DFT results

YInGa2O6 (P-3m1, no. 164) ((0001) biaxial strain, ε∥ = +3%, ε⊥ = 0) was studied in LAK, where its me* equals 0.32 m0.